Relaxed structures from a DFT study of Mo on Si's site at the Lomer edge dislocation in Si (Fd-3m)

They can include metastable forms and reference structures, such as a clean host or a free molecule. Learned potentials proposed many of the starting structures, and made any amorphous part.

The defect in the dipole's cell (MoSi559, charge +2, net moment 2 μB), relaxed in r2SCAN:
560
Lattice="19.118 -19.3038 -1.9265 19.1181 19.3038 1.9234 0 0 15.3992" pbc="T T T"
Si 19.206 -17.25 -0.002
Si 21.218 -15.866 -0.003
Si 17.397 -15.838 0
Si 15.896 -11.683 -0.003
Si 19.631 -11.739 -0.003
Si 23.468 -11.734 -0.002
Si 12.128 -11.56 -0.002
Si 25.447 -10.372 -0.001
Si 10.197 -10.293 -0.001
Si 14.053 -10.294 -0.001
Si 17.784 -10.319 -0.003
Si 21.552 -10.344 -0.003
Si 8.271 -6.472 0
Si 12.11 -6.472 -0.001
Si 15.82 -6.307 -0.002
Si 19.525 -6.192 -0.003
Si 23.392 -6.167 -0.002
Si 27.332 -6.059 0
Si 31.298 -6.061 0
Si 10.192 -5.234 0
Si 6.49 -5.019 0
Si 13.895 -5.018 -0.001
Si 17.576 -4.81 -0.002
Si 21.392 -4.804 -0.002
Si 25.282 -4.739 -0.004
Si 33.347 -4.741 -0.005
Si 29.315 -4.636 0
Si 9 -1.241 -0.001
Si 11.38 -1.241 0.001
Si 5.415 -0.762 0
Si 14.966 -0.761 -0.001
Si 1.549 -0.708 0
Si 18.837 -0.707 0
Si 22.712 -0.666 0
Si 35.918 -0.666 -0.003
Si 26.624 -0.526 0.003
Si 32.011 -0.526 0.001
Si 18.849 -18.594 1.922
Si 17.587 -14.485 1.924
Si 21.398 -14.496 1.922
Si 19.535 -13.105 1.923
Si 23.396 -13.135 1.923
Si 15.828 -12.996 1.922
Si 10.192 -9.013 1.924
Si 14.049 -9.011 1.923
Si 17.782 -8.983 1.922
Si 21.55 -8.954 1.923
Si 25.444 -8.94 1.925
Si 29.314 -8.929 1.922
Si 8.262 -7.745 1.925
Si 12.127 -7.745 1.925
Si 15.895 -7.62 1.924
Si 19.627 -7.56 1.923
Si 23.468 -7.569 1.923
Si 27.369 -7.494 1.929
Si 10.19 -3.991 1.925
Si 6.584 -3.719 1.926
Si 13.796 -3.719 1.924
Si 17.378 -3.454 1.922
Si 21.21 -3.433 1.922
Si 25.162 -3.342 1.921
Si 33.468 -3.344 1.921
Si 29.316 -3.097 1.897
Si 8.504 -2.473 1.924
Si 11.877 -2.473 1.925
Si 4.987 -2.094 1.925
Si 15.396 -2.091 1.925
Si 19.196 -2.048 1.925
Si 23.057 -2.019 1.923
Si 35.572 -2.02 1.92
Si 27.052 -1.888 1.914
Si 31.58 -1.888 1.912
Si 7.94 1.898 1.924
Si 12.443 1.898 1.925
Si 3.943 2.023 1.924
Si 16.444 2.021 1.926
Si 20.304 2.051 1.925
Si 24.097 2.103 1.932
Si 34.536 2.105 1.928
Si 27.631 2.471 1.919
Si 31.004 2.472 1.918
Si 10.191 3.114 1.925
Si 6.045 3.346 1.924
Si 14.34 3.344 1.926
Si 18.291 3.434 1.927
Si 22.118 3.463 1.93
Si 25.711 3.717 1.924
Si 32.925 3.718 1.92
Si 29.318 3.99 1.922
Si 8.257 7.483 1.925
Si 12.132 7.481 1.925
Si 16.039 7.566 1.926
Si 19.878 7.561 1.926
Si 23.612 7.619 1.924
Si 27.38 7.743 1.923
Si 10.195 8.924 1.925
Si 14.06 8.929 1.926
Si 17.956 8.955 1.925
Si 21.725 8.982 1.925
Si 25.458 9.009 1.924
Si 23.682 12.995 1.924
Si 16.117 13.134 1.924
Si 19.981 13.108 1.925
Si 18.117 14.497 1.924
Si 21.929 14.49 1.924
Si 19.203 -17.252 3.847
Si 21.216 -15.867 3.846
Si 17.391 -15.844 3.846
Si 15.896 -11.683 3.847
Si 19.631 -11.738 3.847
Si 23.469 -11.733 3.848
Si 12.127 -11.56 3.848
Si 10.197 -10.292 3.849
Si 14.053 -10.294 3.848
Si 17.784 -10.319 3.847
Si 21.552 -10.344 3.848
Si 8.271 -6.471 3.849
Si 12.111 -6.472 3.849
Si 15.821 -6.307 3.847
Si 19.528 -6.191 3.847
Si 23.397 -6.165 3.847
Si 27.352 -6.033 3.844
Si 31.277 -6.034 3.844
Si 10.192 -5.234 3.85
Si 13.896 -5.018 3.849
Si 17.579 -4.81 3.848
Si 21.396 -4.803 3.847
Si 25.289 -4.738 3.846
Si 33.34 -4.74 3.846
Si 29.315 -4.568 3.837
Si 9 -1.24 3.849
Si 5.413 -0.762 3.849
Si 14.968 -0.761 3.849
Si 1.545 -0.709 3.849
Si 18.841 -0.708 3.849
Si 22.721 -0.668 3.848
Si 35.908 -0.669 3.846
Si 26.666 -0.547 3.845
Si 31.968 -0.548 3.844
Si 7.544 0.55 3.849
Si 12.838 0.549 3.85
Si 3.604 0.67 3.849
Si 20.662 0.709 3.85
Si 24.535 0.765 3.85
Si 34.1 0.766 3.846
Si 28.127 1.24 3.845
Si 30.508 1.24 3.845
Si 10.193 4.574 3.85
Si 6.171 4.742 3.849
Si 25.611 5.017 3.848
Si 33.02 5.019 3.845
Si 29.316 5.233 3.847
Si 8.232 6.037 3.85
Si 23.686 6.306 3.85
Si 27.397 6.47 3.848
Si 31.237 6.47 3.847
Si 17.958 10.346 3.85
Si 25.455 10.293 3.848
Si 16.04 11.732 3.849
Si 19.88 11.741 3.85
Si 23.612 11.682 3.849
Si 22.122 15.846 3.849
Si 18.297 15.868 3.848
Si 20.31 17.254 3.847
Si 25.448 -10.371 3.851
Si 6.489 -5.019 3.85
Si 11.38 -1.241 3.85
Si 16.782 0.67 3.851
Si 14.216 4.74 3.851
Si 18.109 4.804 3.851
Si 21.923 4.815 3.853
Si 12.155 6.036 3.85
Si 16.11 6.165 3.851
Si 19.975 6.195 3.852
Si 21.725 10.318 3.85
Si 14.066 10.361 3.852
Si 12.141 11.807 3.856
Si 18.849 -18.594 5.771
Si 17.586 -14.486 5.768
Si 21.397 -14.497 5.77
Si 19.534 -13.106 5.77
Si 23.395 -13.136 5.771
Si 15.827 -12.996 5.771
Si 10.192 -9.013 5.774
Si 14.049 -9.01 5.773
Si 17.783 -8.982 5.771
Si 21.552 -8.953 5.772
Si 25.451 -8.931 5.772
Si 29.314 -8.924 5.772
Si 8.262 -7.745 5.775
Si 12.127 -7.745 5.774
Si 15.895 -7.62 5.773
Si 19.628 -7.559 5.772
Si 23.47 -7.567 5.772
Si 27.379 -7.479 5.772
Si 10.19 -3.99 5.774
Si 6.584 -3.719 5.775
Si 13.796 -3.719 5.773
Si 17.38 -3.455 5.772
Si 21.212 -3.433 5.772
Si 25.165 -3.342 5.772
Si 33.465 -3.344 5.771
Si 29.317 -3.108 5.772
Si 8.504 -2.473 5.774
Si 11.877 -2.473 5.775
Si 4.986 -2.094 5.774
Si 15.397 -2.092 5.774
Si 19.198 -2.049 5.774
Si 23.06 -2.02 5.773
Si 35.57 -2.021 5.77
Si 27.061 -1.894 5.773
Si 31.572 -1.894 5.771
Si 7.939 1.898 5.774
Si 12.444 1.897 5.774
Si 3.941 2.022 5.773
Si 16.445 2.021 5.775
Si 20.307 2.049 5.774
Si 24.107 2.094 5.774
Si 34.526 2.096 5.77
Si 27.63 2.471 5.772
Si 31.005 2.472 5.771
Si 10.191 3.113 5.774
Si 6.044 3.345 5.773
Si 14.341 3.343 5.776
Si 18.293 3.433 5.776
Si 22.124 3.457 5.776
Si 25.711 3.717 5.774
Si 32.925 3.718 5.77
Si 29.318 3.989 5.772
Si 8.258 7.484 5.774
Si 12.131 7.483 5.775
Si 16.039 7.567 5.777
Si 19.877 7.563 5.775
Si 23.612 7.619 5.774
Si 27.38 7.744 5.772
Si 10.194 8.928 5.775
Si 14.06 8.93 5.778
Si 17.955 8.956 5.775
Si 21.725 8.982 5.775
Si 25.458 9.009 5.773
Si 23.681 12.995 5.774
Si 16.113 13.136 5.773
Si 19.978 13.109 5.774
Si 18.113 14.498 5.773
Si 21.927 14.49 5.773
Si 19.205 -17.25 7.695
Si 21.217 -15.866 7.695
Si 17.397 -15.838 7.693
Si 15.896 -11.683 7.696
Si 19.63 -11.739 7.695
Si 23.468 -11.734 7.695
Si 12.128 -11.56 7.697
Si 25.447 -10.371 7.694
Si 10.197 -10.293 7.699
Si 14.053 -10.294 7.698
Si 17.784 -10.319 7.696
Si 21.552 -10.345 7.696
Si 8.27 -6.471 7.699
Si 12.111 -6.472 7.699
Si 15.821 -6.307 7.697
Si 19.528 -6.191 7.696
Si 23.397 -6.165 7.697
Si 27.352 -6.033 7.701
Si 31.277 -6.034 7.701
Si 10.192 -5.234 7.699
Si 6.489 -5.019 7.7
Si 13.896 -5.018 7.699
Si 17.579 -4.81 7.698
Si 21.396 -4.803 7.697
Si 25.289 -4.738 7.698
Si 33.34 -4.74 7.697
Si 29.315 -4.568 7.707
Si 9 -1.24 7.699
Si 11.38 -1.241 7.7
Si 5.413 -0.762 7.699
Si 14.968 -0.761 7.698
Si 1.544 -0.709 7.698
Si 18.842 -0.708 7.698
Si 22.721 -0.668 7.698
Si 35.908 -0.669 7.695
Si 26.666 -0.547 7.7
Si 31.968 -0.547 7.698
Si 7.544 0.549 7.699
Si 12.838 0.549 7.699
Si 3.604 0.67 7.698
Si 16.783 0.669 7.7
Si 20.662 0.709 7.7
Si 24.535 0.764 7.698
Si 34.1 0.766 7.694
Si 28.127 1.24 7.698
Si 30.508 1.24 7.698
Si 10.193 4.574 7.699
Si 6.171 4.742 7.698
Si 14.216 4.74 7.7
Si 18.11 4.803 7.7
Si 21.923 4.815 7.697
Si 25.611 5.017 7.699
Si 33.019 5.018 7.695
Si 29.315 5.233 7.696
Si 8.232 6.037 7.699
Si 12.154 6.036 7.699
Si 16.111 6.163 7.7
Si 19.975 6.194 7.699
Si 23.686 6.306 7.699
Si 27.396 6.47 7.697
Si 31.237 6.47 7.696
Si 17.956 10.347 7.699
Si 21.724 10.319 7.7
Si 25.454 10.293 7.698
Si 14.058 10.371 7.699
Si 16.038 11.734 7.699
Si 19.879 11.741 7.699
Si 23.612 11.683 7.699
Si 12.13 11.824 7.699
Si 22.121 15.846 7.698
Si 18.295 15.868 7.698
Si 20.308 17.253 7.697
Si 18.855 -18.591 9.621
Si 17.586 -14.486 9.62
Si 21.398 -14.496 9.62
Si 19.534 -13.106 9.621
Si 23.396 -13.135 9.62
Si 15.828 -12.996 9.621
Si 10.192 -9.014 9.623
Si 14.049 -9.011 9.622
Si 17.782 -8.983 9.621
Si 21.55 -8.955 9.621
Si 25.443 -8.941 9.619
Si 29.313 -8.929 9.622
Si 8.262 -7.745 9.624
Si 12.127 -7.745 9.624
Si 15.895 -7.62 9.623
Si 19.627 -7.56 9.621
Si 23.468 -7.569 9.621
Si 27.369 -7.495 9.615
Si 10.19 -3.991 9.624
Si 6.584 -3.719 9.625
Si 13.796 -3.719 9.623
Si 17.378 -3.455 9.621
Si 21.21 -3.433 9.622
Si 25.162 -3.342 9.623
Si 33.469 -3.344 9.622
Si 29.317 -3.097 9.648
Si 8.504 -2.473 9.624
Si 11.877 -2.473 9.625
Si 4.987 -2.094 9.624
Si 15.396 -2.091 9.624
Si 19.196 -2.049 9.624
Si 23.057 -2.019 9.624
Si 35.572 -2.02 9.621
Si 27.052 -1.888 9.632
Si 31.581 -1.888 9.63
Si 7.94 1.898 9.623
Si 12.443 1.897 9.624
Si 3.942 2.023 9.623
Si 16.444 2.021 9.624
Si 20.304 2.05 9.623
Si 24.097 2.103 9.615
Si 34.535 2.105 9.612
Si 27.631 2.471 9.625
Si 31.003 2.472 9.624
Si 10.191 3.113 9.623
Si 6.045 3.345 9.623
Si 14.34 3.343 9.625
Si 18.292 3.433 9.625
Si 22.118 3.463 9.621
Si 25.711 3.717 9.624
Si 32.925 3.718 9.62
Si 29.317 3.99 9.622
Si 8.258 7.484 9.623
Si 12.131 7.483 9.623
Si 16.039 7.567 9.622
Si 19.878 7.561 9.624
Si 23.612 7.618 9.624
Si 27.38 7.743 9.622
Si 10.194 8.927 9.623
Si 14.06 8.931 9.62
Si 17.956 8.955 9.623
Si 21.725 8.982 9.624
Si 25.458 9.009 9.623
Si 23.681 12.995 9.624
Si 16.113 13.136 9.623
Si 19.978 13.109 9.623
Si 18.113 14.498 9.623
Si 21.927 14.49 9.623
Si 19.206 -17.25 11.546
Si 21.218 -15.866 11.546
Si 17.397 -15.839 11.546
Si 15.896 -11.683 11.546
Si 19.631 -11.739 11.546
Si 23.468 -11.734 11.546
Si 12.128 -11.56 11.547
Si 25.447 -10.372 11.545
Si 10.197 -10.293 11.549
Si 14.053 -10.294 11.548
Si 17.784 -10.319 11.546
Si 21.552 -10.345 11.546
Si 8.271 -6.472 11.549
Si 12.11 -6.472 11.548
Si 15.82 -6.308 11.547
Si 19.525 -6.192 11.546
Si 23.392 -6.167 11.546
Si 27.332 -6.059 11.544
Si 31.298 -6.061 11.544
Si 10.192 -5.234 11.549
Si 6.489 -5.019 11.549
Si 13.895 -5.018 11.548
Si 17.576 -4.81 11.547
Si 21.392 -4.804 11.547
Si 25.282 -4.739 11.549
Si 33.347 -4.741 11.548
Si 29.316 -4.636 11.544
Si 9 -1.241 11.549
Si 11.38 -1.241 11.55
Si 5.415 -0.762 11.548
Si 14.966 -0.761 11.548
Si 1.549 -0.708 11.547
Si 18.837 -0.707 11.547
Si 22.712 -0.666 11.546
Si 35.917 -0.666 11.543
Si 26.623 -0.526 11.543
Si 32.01 -0.526 11.541
Si 7.545 0.55 11.548
Si 12.837 0.549 11.549
Si 3.607 0.671 11.548
Si 16.78 0.67 11.55
Si 20.657 0.71 11.549
Si 24.513 0.781 11.54
Si 34.121 0.782 11.537
Si 28.124 1.233 11.548
Si 30.511 1.234 11.548
Si 10.193 4.574 11.548
Si 6.171 4.742 11.547
Si 14.216 4.74 11.549
Si 18.109 4.804 11.549
Si 21.923 4.814 11.548
Si 25.61 5.017 11.548
Si 33.02 5.018 11.545
Si 29.315 5.234 11.546
Si 8.232 6.037 11.547
Si 12.155 6.036 11.548
Si 16.11 6.166 11.548
Si 19.975 6.194 11.549
Si 23.685 6.306 11.549
Si 27.396 6.47 11.547
Si 31.238 6.47 11.546
Si 17.958 10.346 11.548
Si 21.724 10.318 11.549
Si 25.455 10.293 11.548
Si 14.066 10.361 11.545
Si 16.041 11.732 11.547
Si 19.88 11.741 11.548
Si 23.612 11.682 11.548
Si 12.14 11.808 11.541
Si 22.122 15.846 11.548
Si 18.297 15.868 11.548
Si 20.31 17.254 11.547
Si 18.856 -18.592 13.472
Si 17.586 -14.486 13.472
Si 21.398 -14.496 13.471
Si 19.534 -13.106 13.472
Si 23.396 -13.135 13.471
Si 15.828 -12.996 13.471
Si 10.192 -9.014 13.473
Si 14.049 -9.011 13.472
Si 17.782 -8.983 13.471
Si 21.551 -8.954 13.471
Si 25.444 -8.941 13.472
Si 29.314 -8.934 13.472
Si 8.262 -7.745 13.474
Si 12.127 -7.745 13.474
Si 15.895 -7.62 13.473
Si 19.627 -7.559 13.472
Si 23.469 -7.568 13.472
Si 27.371 -7.498 13.472
Si 10.19 -3.991 13.474
Si 6.585 -3.72 13.475
Si 13.794 -3.719 13.473
Si 17.372 -3.456 13.471
Si 21.194 -3.436 13.471
Si 25.122 -3.341 13.472
Si 33.508 -3.343 13.471
Mo 29.317 -3.048 13.472
Si 8.504 -2.473 13.474
Si 11.876 -2.473 13.475
Si 4.99 -2.093 13.474
Si 15.393 -2.091 13.474
Si 19.188 -2.048 13.474
Si 23.033 -2.019 13.473
Si 35.598 -2.02 13.47
Si 26.98 -1.86 13.473
Si 31.653 -1.859 13.47
Si 7.94 1.898 13.473
Si 12.443 1.898 13.474
Si 3.943 2.023 13.473
Si 16.443 2.021 13.474
Si 20.303 2.051 13.473
Si 24.098 2.101 13.473
Si 34.535 2.104 13.47
Si 27.632 2.471 13.472
Si 31.003 2.472 13.471
Si 10.191 3.114 13.473
Si 6.045 3.346 13.473
Si 14.34 3.344 13.475
Si 18.291 3.435 13.475
Si 22.119 3.462 13.475
Si 25.711 3.716 13.473
Si 32.925 3.717 13.47
Si 29.318 3.99 13.471
Si 8.257 7.482 13.473
Si 12.132 7.481 13.473
Si 16.039 7.566 13.473
Si 19.878 7.561 13.474
Si 23.612 7.619 13.474
Si 27.38 7.743 13.472
Si 10.194 8.924 13.473
Si 14.06 8.929 13.472
Si 17.956 8.955 13.474
Si 21.724 8.982 13.474
Si 25.458 9.009 13.473
Si 23.682 12.995 13.473
Si 16.118 13.134 13.472
Si 19.981 13.108 13.473
Si 18.117 14.497 13.472
Si 21.929 14.49 13.473
Si 12.837 0.55 15.399
Si 7.545 0.55 15.399
Si 3.607 0.672 15.398
Si 16.78 0.67 15.4
Si 20.656 0.711 15.4
Si 24.514 0.781 15.407
Si 34.122 0.783 15.403
Si 28.125 1.234 15.395
Si 30.511 1.234 15.394
Si 10.193 4.574 15.399
Si 6.171 4.742 15.398
Si 14.216 4.74 15.4
Si 18.109 4.804 15.4
Si 21.923 4.814 15.401
Si 25.61 5.017 15.398
Si 33.02 5.018 15.394
Si 29.315 5.234 15.396
Si 8.232 6.037 15.398
Si 12.155 6.035 15.399
Si 16.11 6.165 15.4
Si 19.975 6.194 15.4
Si 23.685 6.306 15.399
Si 27.396 6.47 15.397
Si 31.238 6.47 15.396
Si 17.957 10.346 15.399
Si 21.724 10.319 15.399
Si 25.454 10.293 15.398
Si 14.065 10.36 15.399
Si 16.04 11.732 15.398
Si 19.88 11.741 15.398
Si 23.612 11.682 15.398
Si 12.138 11.805 15.398
Si 22.128 15.845 15.398
Si 18.313 15.864 15.398
Si 20.319 17.254 15.396
